Relaxed structures from a DFT study of the reaction O-H* + BCl3 + H2O → O-BCl2* + HCl + H2O (first ligand exchange) on α-cristobalite SiO2(101) with 4.9 single silanols per nm²

They can include metastable forms, forms that only their symmetry keeps from distorting, and reference structures, such as a clean host or a free molecule. Many lattices were held, and may come from another functional. Learned potentials proposed many of the starting structures, and made any amorphous part.

A slab (1 B, 3 Cl, 18 H, 65 O and 32 Si atoms), relaxed in r2SCAN+rVV10 with the first 40 atoms held:
119
Lattice="12.8567 0 0 -2.0524 12.6918 0 0 0 25" pbc="T T F"
H 7.08 2.814 6
H 3.353 5.987 6
H -0.375 9.16 6
H 8.755 12.333 6
H 1.73 0.184 6.474
H 10.859 3.357 6.474
H 7.132 6.53 6.474
H 3.405 9.703 6.474
O 5.86 1.102 7.332
O 2.133 4.275 7.332
O 11.262 7.448 7.332
O 7.535 10.621 7.332
Si 6.589 2.542 7.355
Si 2.862 5.715 7.355
Si -0.866 8.888 7.355
Si 8.264 12.061 7.355
Si 2.254 0.294 7.843
O 9.266 0.518 7.774
Si 11.383 3.467 7.843
O 5.539 3.691 7.774
Si 7.656 6.64 7.843
O 1.812 6.864 7.774
Si 3.929 9.813 7.843
O 10.942 10.037 7.774
O 0 2.816 7.898
O 9.129 5.989 7.898
O 5.402 9.162 7.898
O 1.675 12.335 7.898
Si 5.232 0.017 8.345
O 2.383 1.84 8.29
Si 1.505 3.19 8.345
O 11.512 5.013 8.29
Si 10.634 6.363 8.345
O 7.785 8.186 8.29
Si 6.907 9.536 8.345
O 4.058 11.358 8.29
O 7.806 2.577 8.414
O 4.078 5.75 8.414
O 0.351 8.923 8.414
O 9.48 12.096 8.414
Si 9.107 1.719 8.846
Si 10.777 11.24 8.84
O 10.409 2.674 8.867
Si 5.38 4.894 8.854
O 6.68 5.852 8.864
Si 1.65 8.064 8.855
O 2.95 9.026 8.868
O -0.768 12.186 8.869
O 1.563 3.85 9.814
O 10.653 7.012 9.824
O 6.951 10.184 9.823
O 5.201 0.569 9.867
O 8.909 1.121 10.332
O 10.535 10.656 10.32
O 5.218 4.314 10.351
O 1.465 7.494 10.356
O 0.202 2.133 11.22
O 5.497 8.512 11.21
Si 0.931 3.574 11.27
O 9.272 5.338 11.279
Si 10.041 6.76 11.296
Si 6.307 9.909 11.271
Si 4.674 0.436 11.384
O -0.15 4.723 11.61
O 5.297 11.12 11.643
O 1.874 11.707 11.641
O 3.668 1.642 11.723
O 9.031 7.96 11.679
Si 9.512 1.331 11.821
Si 11.094 10.853 11.819
O 10.983 0.692 11.946
Si 5.754 4.531 11.869
Si 1.983 7.617 11.887
O -0.298 10.168 11.908
O 7.215 3.88 12.077
O 3.477 7.04 12.051
O 9.624 2.893 12.189
O 5.895 6.103 12.226
O -1.541 12.403 12.204
Si 12.508 1.074 12.315
Si 5.009 7.446 12.337
O 2.061 9.174 12.347
O 5.94 0.526 12.392
O 2.099 3.641 12.383
Si 8.76 4.25 12.373
O 11.242 6.777 12.379
O 7.449 9.898 12.411
Si 1.171 10.501 12.435
Si 5.171 12.298 12.738
O 8.53 0.535 12.833
Si 3.42 2.82 12.825
Si -0.342 5.855 12.755
O 0.989 6.769 12.826
Si 8.811 9.113 12.798
O 10.061 10.134 12.818
O 4.704 3.804 12.853
O -0.21 1.74 13.789
O 5.18 8.139 13.803
O 8.93 4.828 13.875
O 1.094 10.991 14.047
H 9.833 4.904 14.211
O -0.731 5.164 14.174
O 4.856 11.65 14.214
O 3.107 2.218 14.287
H 6.011 7.965 14.263
O 8.535 8.507 14.275
H 5.047 10.713 14.347
H 0.403 1.306 14.397
H -0.29 4.338 14.406
H 1.743 11.765 14.401
H 3.743 1.602 14.68
H 9.296 8.286 14.82
Cl -0.47 8.876 14.869
H 3.483 12.363 14.9
O 2.565 12.675 15.111
B 0.252 10.5 15.25
Cl -1.024 11.794 15.577
H 2.374 12.332 16.006
Cl 1.418 10.371 16.695

A slab (1 B, 3 Cl, 18 H, 65 O and 32 Si atoms), relaxed in r2SCAN+rVV10 with the first 40 atoms held:
119
Lattice="12.8567 0 0 -2.0524 12.6918 0 0 0 25" pbc="T T F"
H 7.08 2.814 6
H 3.353 5.987 6
H -0.375 9.16 6
H 8.755 12.333 6
H 1.73 0.184 6.474
H 10.859 3.357 6.474
H 7.132 6.53 6.474
H 3.405 9.703 6.474
O 5.86 1.102 7.332
O 2.133 4.275 7.332
O 11.262 7.448 7.332
O 7.535 10.621 7.332
Si 6.589 2.542 7.355
Si 2.862 5.715 7.355
Si -0.866 8.888 7.355
Si 8.264 12.061 7.355
Si 2.254 0.294 7.843
O 9.266 0.518 7.774
Si 11.383 3.467 7.843
O 5.539 3.691 7.774
Si 7.656 6.64 7.843
O 1.812 6.864 7.774
Si 3.929 9.813 7.843
O 10.942 10.037 7.774
O 0 2.816 7.898
O 9.129 5.989 7.898
O 5.402 9.162 7.898
O 1.675 12.335 7.898
Si 5.232 0.017 8.345
O 2.383 1.84 8.29
Si 1.505 3.19 8.345
O 11.512 5.013 8.29
Si 10.634 6.363 8.345
O 7.785 8.186 8.29
Si 6.907 9.536 8.345
O 4.058 11.358 8.29
O 7.806 2.577 8.414
O 4.078 5.75 8.414
O 0.351 8.923 8.414
O 9.48 12.096 8.414
Si 9.107 1.719 8.846
Si 10.776 11.239 8.839
O 10.409 2.674 8.867
Si 5.38 4.895 8.853
O 6.681 5.851 8.864
Si 1.65 8.064 8.857
O 2.952 9.024 8.867
O -0.77 12.187 8.869
O 1.559 3.838 9.82
O 10.649 7.01 9.825
O 6.963 10.183 9.823
O 5.213 0.573 9.868
O 8.903 1.12 10.331
O 10.523 10.647 10.312
O 5.216 4.324 10.355
O 1.465 7.499 10.36
O 0.165 2.143 11.229
O 5.502 8.499 11.192
Si 0.92 3.57 11.275
O 9.277 5.335 11.287
Si 10.042 6.761 11.299
Si 6.313 9.895 11.263
Si 4.652 0.41 11.371
O -0.139 4.736 11.615
O 5.294 11.104 11.623
O 1.841 11.69 11.581
O 3.667 1.634 11.715
O 9.026 7.956 11.683
Si 9.503 1.326 11.822
Si 11.095 10.844 11.807
Si 5.753 4.537 11.871
Si 1.976 7.64 11.893
O -0.306 10.151 11.887
O 10.967 0.674 11.956
O 7.213 3.886 12.08
O 3.47 7.054 12.058
O 9.615 2.885 12.195
O 5.883 6.106 12.248
O -1.546 12.398 12.179
Si 12.496 1.062 12.316
Si 5.003 7.454 12.333
O 5.901 0.474 12.416
O 2.089 3.61 12.391
Si 8.759 4.248 12.379
O 11.241 6.782 12.383
O 2.058 9.192 12.352
O 7.441 9.886 12.415
Si 1.15 10.517 12.454
Si 5.162 12.278 12.714
O 8.503 0.533 12.826
Si 3.425 2.81 12.816
Si -0.339 5.868 12.761
O 0.988 6.786 12.835
Si 8.813 9.114 12.801
O 10.053 10.143 12.812
O 4.705 3.798 12.851
O -0.199 1.709 13.793
O 5.183 8.181 13.787
O 8.922 4.82 13.882
O 1.087 11.049 14.012
H 9.824 4.925 14.216
O -0.729 5.172 14.178
O 4.883 11.585 14.196
O 3.138 2.205 14.288
H 6.006 7.995 14.255
O 8.557 8.513 14.283
H 5.031 10.63 14.268
H 0.32 1.187 14.423
H -0.276 4.356 14.419
H 2.045 12.044 14.544
H 3.873 1.865 14.805
H 9.326 8.386 14.848
Cl -0.475 8.948 14.894
H 3.647 12.146 14.873
B 0.296 10.591 15.153
O 2.735 12.508 15.187
Cl -0.972 11.881 15.596
H 2.488 11.983 16.017
Cl 1.48 10.423 16.67

A slab (1 B, 3 Cl, 18 H, 65 O and 32 Si atoms), relaxed in r2SCAN+rVV10 with the first 40 atoms held:
119
Lattice="12.8567 0 0 -2.0524 12.6918 0 0 0 25" pbc="T T F"
H 7.08 2.814 6
H 3.353 5.987 6
H -0.375 9.16 6
H 8.755 12.333 6
H 1.73 0.184 6.474
H 10.859 3.357 6.474
H 7.132 6.53 6.474
H 3.405 9.703 6.474
O 5.86 1.102 7.332
O 2.133 4.275 7.332
O 11.262 7.448 7.332
O 7.535 10.621 7.332
Si 6.589 2.542 7.355
Si 2.862 5.715 7.355
Si -0.866 8.888 7.355
Si 8.264 12.061 7.355
Si 2.254 0.294 7.843
O 9.266 0.518 7.774
Si 11.383 3.467 7.843
O 5.539 3.691 7.774
Si 7.656 6.64 7.843
O 1.812 6.864 7.774
Si 3.929 9.813 7.843
O 10.942 10.037 7.774
O 0 2.816 7.898
O 9.129 5.989 7.898
O 5.402 9.162 7.898
O 1.675 12.335 7.898
Si 5.232 0.017 8.345
O 2.383 1.84 8.29
Si 1.505 3.19 8.345
O 11.512 5.013 8.29
Si 10.634 6.363 8.345
O 7.785 8.186 8.29
Si 6.907 9.536 8.345
O 4.058 11.358 8.29
O 7.806 2.577 8.414
O 4.078 5.75 8.414
O 0.351 8.923 8.414
O 9.48 12.096 8.414
Si 9.105 1.72 8.843
Si 10.776 11.237 8.847
O 10.41 2.672 8.868
Si 5.382 4.894 8.85
O 6.681 5.852 8.865
Si 1.65 8.065 8.86
O 2.954 9.022 8.866
O -0.773 12.189 8.869
O 5.254 0.633 9.834
O 1.557 3.795 9.847
O 10.666 7.011 9.821
O 6.91 10.191 9.824
O 8.888 1.124 10.327
O 5.221 4.312 10.349
O 10.525 10.652 10.326
O 1.468 7.502 10.365
O 9.289 5.294 11.23
O 5.52 8.475 11.225
Si 4.637 0.383 11.299
O 0.137 2.118 11.276
Si 0.924 3.53 11.307
Si 10.036 6.73 11.276
Si 6.293 9.894 11.28
O 1.846 11.643 11.347
O 3.606 1.578 11.641
O -0.095 4.728 11.658
O 8.992 7.901 11.652
O 5.253 11.067 11.703
Si 9.469 1.314 11.825
Si 11.091 10.802 11.833
Si 5.751 4.515 11.868
Si 1.972 7.669 11.901
O -0.289 10.159 11.896
O 10.922 0.637 11.96
O 7.22 3.887 12.09
O 3.453 7.054 12.086
O 9.613 2.87 12.214
Si 12.444 1.028 12.342
O 5.85 6.075 12.264
O 2.075 9.221 12.34
O -1.608 12.355 12.257
O 5.847 0.468 12.377
Si 8.772 4.244 12.357
O 11.217 6.754 12.379
Si 4.992 7.44 12.365
O 7.47 9.917 12.381
Si 1.193 10.574 12.382
O 2.083 3.519 12.45
Si 5.105 12.286 12.745
O 8.444 0.551 12.82
Si 3.454 2.726 12.772
O 4.713 3.723 12.823
Si -0.337 5.882 12.774
O 0.957 6.843 12.85
Si 8.784 9.058 12.77
O 10.071 10.03 12.814
O -0.265 1.694 13.818
O 8.983 4.878 13.837
O 5.166 8.136 13.824
O 1.239 11.274 13.839
H 9.893 4.878 14.17
O -0.732 5.2 14.199
H 6.055 8.124 14.205
O 8.41 8.42 14.216
O 3.429 2.032 14.261
O 4.835 11.758 14.282
H 4.592 10.833 14.419
H 0.03 1.086 14.513
H 2.671 1.461 14.512
H -0.263 4.401 14.46
H 8.981 7.739 14.583
H 5.876 0.102 14.982
H 4.591 1.2 14.96
Cl -0.427 9.524 15.147
B 0.644 11 15.074
O 5.22 0.641 15.538
Cl -0.376 12.565 15.641
H 2.634 12.597 15.996
Cl 2.002 10.826 16.429

A slab (1 B, 3 Cl, 18 H, 65 O and 32 Si atoms), relaxed in r2SCAN+rVV10 with the first 40 atoms held:
119
Lattice="12.8567 0 0 -2.0524 12.6918 0 0 0 25" pbc="T T F"
H 7.08 2.814 6
H 3.353 5.987 6
H -0.375 9.16 6
H 8.755 12.333 6
H 1.73 0.184 6.474
H 10.859 3.357 6.474
H 7.132 6.53 6.474
H 3.405 9.703 6.474
O 5.86 1.102 7.332
O 2.133 4.275 7.332
O 11.262 7.448 7.332
O 7.535 10.621 7.332
Si 6.589 2.542 7.355
Si 2.862 5.715 7.355
Si -0.866 8.888 7.355
Si 8.264 12.061 7.355
Si 2.254 0.294 7.843
O 9.266 0.518 7.774
Si 11.383 3.467 7.843
O 5.539 3.691 7.774
Si 7.656 6.64 7.843
O 1.812 6.864 7.774
Si 3.929 9.813 7.843
O 10.942 10.037 7.774
O 0 2.816 7.898
O 9.129 5.989 7.898
O 5.402 9.162 7.898
O 1.675 12.335 7.898
Si 5.232 0.017 8.345
O 2.383 1.84 8.29
Si 1.505 3.19 8.345
O 11.512 5.013 8.29
Si 10.634 6.363 8.345
O 7.785 8.186 8.29
Si 6.907 9.536 8.345
O 4.058 11.358 8.29
O 7.806 2.577 8.414
O 4.078 5.75 8.414
O 0.351 8.923 8.414
O 9.48 12.096 8.414
Si 9.108 1.721 8.846
Si 5.382 4.894 8.848
Si 10.771 11.238 8.843
O 10.412 2.674 8.866
O 6.682 5.851 8.865
Si 1.65 8.064 8.858
O 2.952 9.022 8.867
O -0.772 12.184 8.872
O 1.552 3.798 9.84
O 10.69 7.018 9.815
O 6.922 10.182 9.825
O 5.24 0.611 9.853
O 8.917 1.143 10.338
O 5.218 4.303 10.342
O 10.479 10.658 10.318
O 1.462 7.493 10.36
O 9.318 5.265 11.181
O 5.532 8.484 11.246
Si 4.671 0.351 11.341
O 0.225 2.059 11.294
Si 0.948 3.506 11.305
Si 10.055 6.704 11.259
Si 6.316 9.898 11.292
O 1.848 11.618 11.366
O 8.992 7.854 11.635
O 3.643 1.536 11.737
O -0.119 4.662 11.665
O 5.299 11.082 11.708
Si 9.49 1.325 11.84
O -0.311 10.103 11.803
Si 11.067 10.755 11.814
Si 5.765 4.52 11.853
Si 1.976 7.63 11.894
O 10.955 0.666 11.979
O 7.234 3.886 12.059
O 3.464 7.035 12.057
O 9.634 2.881 12.248
O 5.876 6.08 12.235
Si 8.781 4.25 12.331
Si 1.157 10.519 12.32
O -1.613 12.289 12.304
O 5.864 0.388 12.429
Si 12.486 0.997 12.366
O 2.132 3.566 12.412
O 11.231 6.721 12.37
Si 4.998 7.432 12.365
O 2.048 9.183 12.356
O 7.51 9.898 12.379
O 8.467 0.568 12.824
Si 3.471 2.742 12.795
O 4.732 3.746 12.825
Si -0.335 5.833 12.766
O 0.969 6.782 12.834
Si 8.79 8.995 12.769
O 10.095 9.953 12.821
Si 5.157 12.254 12.814
O -0.209 1.66 13.845
O 8.974 4.959 13.786
O 5.119 8.076 13.844
O 1.023 11.212 13.801
H 9.869 4.916 14.155
O -0.718 5.159 14.201
H 5.999 8.173 14.23
O 8.438 8.31 14.198
O 3.317 2.063 14.274
H 8.75 7.41 14.348
O 5.059 11.726 14.339
H -0.34 4.294 14.393
H 0.235 1.117 14.508
H 4.527 10.957 14.601
B 0.302 10.871 14.881
H 3.216 2.665 15.018
Cl -0.312 9.248 15.135
H 4.474 0.781 15.188
H 5.957 0.331 15.305
O 5.138 0.445 15.819
Cl -0.216 12.146 15.996
H 2.907 11.714 16.127
Cl 2.952 10.329 16.27

A slab (1 B, 3 Cl, 18 H, 65 O and 32 Si atoms), relaxed in r2SCAN+rVV10 with the first 40 atoms held:
119
Lattice="12.8567 0 0 -2.0524 12.6918 0 0 0 25" pbc="T T F"
H 7.08 2.814 6
H 3.353 5.987 6
H -0.375 9.16 6
H 8.755 12.333 6
H 1.73 0.184 6.474
H 10.859 3.357 6.474
H 7.132 6.53 6.474
H 3.405 9.703 6.474
O 5.86 1.102 7.332
O 2.133 4.275 7.332
O 11.262 7.448 7.332
O 7.535 10.621 7.332
Si 6.589 2.542 7.355
Si 2.862 5.715 7.355
Si -0.866 8.888 7.355
Si 8.264 12.061 7.355
Si 2.254 0.295 7.843
O 9.267 0.518 7.774
Si 11.383 3.467 7.843
O 5.539 3.691 7.774
Si 7.656 6.64 7.843
O 1.812 6.864 7.774
Si 3.929 9.813 7.843
O 10.941 10.037 7.774
O 0 2.816 7.898
O 9.129 5.989 7.898
O 5.402 9.162 7.898
O 1.675 12.335 7.898
Si 5.232 0.017 8.345
O 2.383 1.84 8.29
Si 1.505 3.19 8.345
O 11.512 5.013 8.29
Si 10.634 6.363 8.345
O 7.785 8.186 8.29
Si 6.907 9.536 8.345
O 4.058 11.358 8.29
O 7.806 2.577 8.414
O 4.078 5.75 8.414
O 0.351 8.923 8.414
O 9.481 12.096 8.414
Si 9.11 1.724 8.849
Si 10.779 11.238 8.847
O 10.41 2.679 8.864
Si 5.378 4.891 8.857
O 6.679 5.852 8.865
Si 1.643 8.063 8.851
O 2.957 9.012 8.87
O -0.771 12.189 8.868
O 5.266 0.637 9.84
O 1.556 3.845 9.813
O 10.681 7.023 9.815
O 6.892 10.128 9.853
O 1.372 7.488 10.331
O 10.545 10.66 10.336
O 8.963 1.154 10.357
O 5.209 4.302 10.353
O 0.207 2.084 11.197
O 9.259 5.319 11.19
Si 4.651 0.34 11.304
Si 0.931 3.531 11.261
Si 10.057 6.723 11.264
O 1.905 11.577 11.272
Si 6.36 9.889 11.354
O 5.587 8.486 11.485
O -0.137 4.682 11.631
O 3.61 1.505 11.697
O 9.03 7.907 11.662
O 3.435 6.943 11.829
Si 1.963 7.6 11.834
Si -1.69 10.82 11.823
O 5.365 11.095 11.778
Si 9.521 1.391 11.862
Si 5.718 4.475 11.885
O -0.227 10.161 11.875
O 10.976 0.741 12.091
O 7.211 3.881 12.075
O -1.561 12.37 12.247
O 9.632 2.949 12.251
Si 8.742 4.296 12.343
O 5.807 6.027 12.315
O 2.116 9.142 12.301
Si 1.277 10.523 12.345
O 5.852 0.386 12.402
Si 12.536 1.068 12.351
O 2.108 3.565 12.364
O 11.228 6.722 12.374
Si 4.883 7.352 12.422
O 7.604 9.984 12.388
O 8.471 0.637 12.84
Si 3.402 2.693 12.79
O 4.712 3.638 12.833
Si -0.332 5.83 12.758
O 0.969 6.787 12.823
Si 8.893 9.08 12.756
O 10.19 10.023 12.84
Si 5.165 12.341 12.768
O -0.094 1.761 13.806
O 8.935 5.019 13.793
O 1.267 11.218 13.798
O 4.651 7.826 13.935
H 0.803 1.697 14.171
O 2.998 2.094 14.242
H 9.824 4.954 14.171
O -0.715 5.147 14.184
O 8.575 8.447 14.235
H 8.649 7.487 14.331
O 5.045 11.659 14.313
H -0.331 4.283 14.378
H 5.242 8.391 14.458
H 5.629 10.821 14.509
H 1.879 10.974 14.51
H 3.646 1.545 14.705
H 7.199 9.273 14.891
O 6.314 9.631 15.144
Cl 5.945 1.206 15.416
B 4.543 12.211 15.671
H 6.37 9.937 16.064
Cl 3.261 11.015 16.258
Cl 5.983 12.22 16.82

A slab (1 B, 3 Cl, 18 H, 65 O and 32 Si atoms), relaxed in r2SCAN+rVV10 with the first 40 atoms held:
119
Lattice="12.8567 0 0 -2.0524 12.6918 0 0 0 25" pbc="T T F"
H 7.08 2.814 6
H 3.353 5.987 6
H -0.375 9.16 6
H 8.755 12.333 6
H 1.73 0.184 6.474
H 10.859 3.357 6.474
H 7.132 6.53 6.474
H 3.405 9.703 6.474
O 5.86 1.102 7.332
O 2.133 4.275 7.332
O 11.262 7.448 7.332
O 7.535 10.621 7.332
Si 6.589 2.542 7.355
Si 2.862 5.715 7.355
Si -0.866 8.888 7.355
Si 8.264 12.061 7.355
Si 2.254 0.295 7.843
O 9.267 0.518 7.774
Si 11.383 3.467 7.843
O 5.539 3.691 7.774
Si 7.656 6.64 7.843
O 1.812 6.864 7.774
Si 3.929 9.813 7.843
O 10.941 10.037 7.774
O 0 2.816 7.898
O 9.129 5.989 7.898
O 5.402 9.162 7.898
O 1.675 12.335 7.898
Si 5.232 0.017 8.345
O 2.383 1.84 8.29
Si 1.505 3.19 8.345
O 11.512 5.013 8.29
Si 10.634 6.363 8.345
O 7.785 8.186 8.29
Si 6.907 9.536 8.345
O 4.058 11.358 8.29
O 7.806 2.577 8.414
O 4.078 5.75 8.414
O 0.351 8.923 8.414
O 9.481 12.096 8.414
Si 1.645 8.062 8.846
Si 10.777 11.24 8.845
Si 9.11 1.721 8.851
O 10.411 2.676 8.865
Si 5.379 4.895 8.858
O 6.682 5.848 8.864
O 2.95 9.021 8.872
O -0.766 12.185 8.868
O 1.563 3.855 9.81
O 10.669 7.017 9.816
O 6.946 10.166 9.833
O 5.214 0.568 9.867
O 1.397 7.462 10.322
O 10.54 10.678 10.336
O 8.941 1.147 10.352
O 5.204 4.345 10.37
O 0.271 2.057 11.183
O 9.281 5.302 11.22
O 5.542 8.472 11.244
Si 0.933 3.532 11.253
Si 10.046 6.729 11.274
Si 6.341 9.878 11.3
Si 4.692 0.4 11.38
O -0.184 4.637 11.614
O 1.896 11.663 11.607
O 3.671 1.595 11.726
O 9.017 7.908 11.657
O 5.323 11.08 11.684
Si 1.942 7.55 11.838
Si 11.096 10.828 11.844
Si 9.514 1.352 11.857
Si 5.724 4.546 11.897
O 3.438 6.96 11.923
O -0.285 10.162 11.901
O 10.998 0.75 12.022
O 7.196 3.915 12.086
Si 12.542 1.074 12.337
O 9.587 2.908 12.266
O 5.833 6.103 12.324
Si 4.925 7.442 12.333
O 2.053 9.104 12.306
O -1.558 12.368 12.289
O 5.95 0.485 12.395
O 2.1 3.613 12.366
Si 8.741 4.282 12.364
O 11.241 6.728 12.361
O 7.498 9.871 12.422
Si 1.201 10.455 12.404
Si -0.362 5.788 12.748
O 8.535 0.524 12.841
Si 3.411 2.782 12.81
O 0.981 6.691 12.798
Si 8.839 9.038 12.812
O 10.082 10.07 12.828
Si 5.187 12.271 12.764
O 4.696 3.758 12.864
O -0.135 1.803 13.784
O 8.905 4.972 13.825
O 4.964 8.21 13.764
O 1.188 10.921 14.026
H 0.74 1.732 14.194
H 9.804 5.027 14.182
O -0.751 5.096 14.166
O 3.035 2.163 14.259
H -0.431 4.198 14.319
H 4.176 8.196 14.327
O 8.731 8.387 14.281
O 4.879 11.66 14.254
H 8.353 7.506 14.365
H 5.081 10.729 14.418
H 1.787 11.735 14.362
H 3.676 1.554 14.661
Cl -0.355 8.828 14.887
H 3.5 12.358 14.96
O 2.572 12.681 15.095
B 0.922 10.035 15.268
Cl 2.564 9.252 15.727
H 2.293 12.423 15.993
Cl 0.413 11.197 16.617

A slab (1 B, 3 Cl, 18 H, 65 O and 32 Si atoms), relaxed in r2SCAN+rVV10 with the first 40 atoms held:
119
Lattice="12.8567 0 0 -2.0524 12.6918 0 0 0 25" pbc="T T F"
H 7.08 2.814 6
H 3.353 5.987 6
H -0.375 9.16 6
H 8.755 12.333 6
H 1.73 0.184 6.474
H 10.859 3.357 6.474
H 7.132 6.53 6.474
H 3.405 9.703 6.474
O 5.86 1.102 7.332
O 2.133 4.275 7.332
O 11.262 7.448 7.332
O 7.535 10.621 7.332
Si 6.589 2.542 7.355
Si 2.862 5.715 7.355
Si -0.866 8.888 7.355
Si 8.264 12.061 7.355
Si 2.254 0.295 7.843
O 9.267 0.518 7.774
Si 11.383 3.467 7.843
O 5.539 3.691 7.774
Si 7.656 6.64 7.843
O 1.812 6.864 7.774
Si 3.929 9.813 7.843
O 10.941 10.037 7.774
O 0 2.816 7.898
O 9.129 5.989 7.898
O 5.402 9.162 7.898
O 1.675 12.335 7.898
Si 5.232 0.017 8.345
O 2.383 1.84 8.29
Si 1.505 3.19 8.345
O 11.512 5.013 8.29
Si 10.634 6.363 8.345
O 7.785 8.186 8.29
Si 6.907 9.536 8.345
O 4.058 11.358 8.29
O 7.806 2.577 8.414
O 4.078 5.75 8.414
O 0.351 8.923 8.414
O 9.481 12.096 8.414
Si 9.103 1.722 8.839
Si 5.382 4.891 8.846
Si 1.652 8.063 8.845
O 10.41 2.671 8.863
O 6.677 5.856 8.862
O 2.95 9.025 8.869
Si 10.78 11.236 8.851
O -0.771 12.19 8.868
O 1.565 3.846 9.818
O 10.681 7.033 9.811
O 6.902 10.202 9.819
O 5.2 0.576 9.867
O 8.862 1.144 10.319
O 5.233 4.279 10.33
O 1.479 7.44 10.328
O 10.594 10.633 10.34
O 9.229 5.4 11.229
O 0.14 2.223 11.262
Si 0.937 3.629 11.286
Si 10.026 6.806 11.264
O 5.422 8.623 11.274
Si 6.256 10.016 11.284
Si 4.649 0.482 11.384
O -0.091 4.836 11.602
O 9.025 8.022 11.605
O 1.747 11.798 11.594
O 3.67 1.728 11.682
O 5.287 11.241 11.674
Si 9.456 1.395 11.801
Si 5.759 4.56 11.838
Si 1.98 7.658 11.848
O 10.909 0.705 11.901
Si 11.06 10.884 11.87
O 9.643 2.965 12.124
O 7.217 3.927 12.106
O 5.913 6.155 12.075
O 3.454 7.057 12.113
O 2.103 9.249 12.143
O -0.33 10.237 12.122
O -1.639 12.457 12.171
Si 12.414 1.127 12.291
Si 8.768 4.307 12.34
Si 5.003 7.455 12.307
O 5.861 0.519 12.441
O 2.091 3.66 12.413
O 11.196 6.816 12.382
O 7.434 9.974 12.383
Si 1.203 10.547 12.422
O 8.458 0.699 12.843
Si 3.451 2.866 12.829
O 4.684 3.914 12.841
Si -0.347 5.948 12.751
O 0.937 6.935 12.842
Si 8.756 9.133 12.754
O 10.01 10.149 12.849
Si 5.147 12.383 12.838
O 12.522 1.823 13.76
O 9.007 4.922 13.825
O 5.217 7.984 13.85
H 6.137 8.118 14.135
O 1.479 10.775 14.083
H 9.918 4.897 14.152
O -0.713 5.238 14.168
O 8.366 8.416 14.163
O 3.367 2.273 14.318
O 5.11 11.786 14.323
H -0.224 4.442 14.407
H 2.338 10.248 14.389
H 12.389 1.26 14.529
H 2.803 1.517 14.53
H 8.897 7.673 14.468
H 4.094 8.914 14.609
H 4.497 11.09 14.606
O 3.515 9.641 14.961
Cl -0.515 12.351 15.084
Cl -0.48 9.31 15.333
B 0.52 10.835 15.299
H 3.313 9.504 15.898
Cl 1.576 11.003 16.796

A slab (1 B, 3 Cl, 18 H, 65 O and 32 Si atoms), relaxed in r2SCAN+rVV10 with the first 40 atoms held:
119
Lattice="12.8567 0 0 -2.0524 12.6918 0 0 0 25" pbc="T T F"
H 7.08 2.814 6
H 3.353 5.987 6
H -0.375 9.16 6
H 8.755 12.333 6
H 1.73 0.184 6.474
H 10.859 3.357 6.474
H 7.132 6.53 6.474
H 3.405 9.703 6.474
O 5.86 1.102 7.332
O 2.133 4.275 7.332
O 11.262 7.448 7.332
O 7.535 10.621 7.332
Si 6.589 2.542 7.355
Si 2.862 5.715 7.355
Si -0.866 8.888 7.355
Si 8.264 12.061 7.355
Si 2.254 0.294 7.843
O 9.266 0.518 7.774
Si 11.383 3.467 7.843
O 5.539 3.691 7.774
Si 7.656 6.64 7.843
O 1.812 6.864 7.774
Si 3.929 9.813 7.843
O 10.942 10.037 7.774
O 0 2.816 7.898
O 9.129 5.989 7.898
O 5.402 9.162 7.898
O 1.675 12.335 7.898
Si 5.232 0.017 8.345
O 2.383 1.84 8.29
Si 1.505 3.19 8.345
O 11.512 5.013 8.29
Si 10.634 6.363 8.345
O 7.785 8.186 8.29
Si 6.907 9.536 8.345
O 4.058 11.358 8.29
O 7.806 2.577 8.414
O 4.078 5.75 8.414
O 0.351 8.923 8.414
O 9.48 12.096 8.414
Si 9.111 1.723 8.848
Si 10.778 11.237 8.846
O 10.41 2.679 8.865
Si 5.378 4.892 8.857
O 6.679 5.852 8.866
Si 1.644 8.064 8.85
O 2.957 9.012 8.87
O -0.772 12.189 8.869
O 5.27 0.639 9.839
O 1.554 3.842 9.817
O 10.679 7.025 9.815
O 6.893 10.132 9.852
O 1.38 7.488 10.331
O 10.542 10.649 10.33
O 8.963 1.148 10.354
O 5.211 4.302 10.352
O 0.211 2.089 11.211
O 9.277 5.315 11.2
Si 4.659 0.341 11.304
Si 0.94 3.533 11.271
Si 10.066 6.723 11.268
O 1.915 11.577 11.273
Si 6.372 9.89 11.357
O 5.611 8.481 11.491
O 3.618 1.505 11.702
O -0.12 4.687 11.653
O 9.035 7.9 11.675
O 3.453 6.945 11.82
Si 1.982 7.605 11.829
O -0.215 10.147 11.848
Si -1.678 10.809 11.81
O 5.369 11.086 11.791
Si 9.533 1.38 11.854
Si 5.732 4.471 11.88
O 10.985 0.723 12.073
O 7.224 3.872 12.059
O 9.647 2.938 12.243
O -1.544 12.361 12.223
Si 12.544 1.052 12.348
Si 8.755 4.282 12.342
O 5.823 6.021 12.314
O 2.137 9.147 12.293
Si 1.281 10.519 12.336
O 5.861 0.385 12.401
O 2.121 3.56 12.371
O 11.244 6.732 12.371
Si 4.9 7.347 12.421
O 7.621 9.993 12.383
O 8.485 0.629 12.837
Si 3.418 2.693 12.796
O 4.729 3.636 12.832
Si -0.315 5.849 12.766
O 0.991 6.797 12.825
Si 8.904 9.084 12.759
O 10.209 10.017 12.838
Si 5.174 12.341 12.771
O -0.098 1.711 13.817
O 8.936 4.989 13.8
O 1.232 11.198 13.794
O 4.664 7.814 13.936
H 0.793 1.638 14.191
H 9.822 4.922 14.185
O -0.706 5.198 14.205
O 8.577 8.468 14.245
O 3.034 2.1 14.255
O 5.051 11.675 14.322
H 8.664 7.513 14.358
H -0.238 4.404 14.483
H 5.249 8.389 14.455
H 5.627 10.833 14.525
H 1.876 11.016 14.496
H 3.711 1.601 14.733
H 7.196 9.287 14.889
O 6.308 9.638 15.147
Cl 6.047 1.287 15.382
B 4.564 12.267 15.667
H 6.365 9.936 16.069
Cl 3.222 11.14 16.259
Cl 5.991 12.224 16.831
